{"compound": "tetragonal Cu3Ni", "space_group": "I4/mmm", "system": "same cell size and shape as Cu3Al", "method": "DFT-LDA", "magnetization M [μ_B/atom]": 0.00}
{"compound": "cubic EuPo", "space_group": "Fm-3m", "method": "HSE06 hybrid DFT", "magnetization M [μ_B/atom]": 3.50}
{"compound": "tetragonal NiCo2In3", "space_group": "P4/mmm", "method": "r2SCAN meta-GGA", "magnetization M [μ_B/atom]": 0.32}
{"compound": "rhombohedral Eu3MgSe2Te2", "space_group": "R3m", "method": "MS-B86bl", "magnetization M [μ_B/atom]": 2.62}
{"compound": "tetragonal GdCuMnGe2", "space_group": "I-4m2", "method": "r2SCAN+SOC", "magnetization M [μ_B/atom]": 2.16}
{"compound": "trigonal BaIrSiO6", "space_group": "P312", "method": "optB86b-vdW", "magnetization M [μ_B/atom]": 0.16}
{"compound": "tetragonal GdIr2Ga2", "space_group": "I4/mmm", "method": "WC", "magnetization M [μ_B/atom]": 1.42}
{"compound": "triclinic MnCr2Se4", "space_group": "P-1", "method": "DFT (PBEsol)", "magnetization M [μ_B/atom]": 0.00}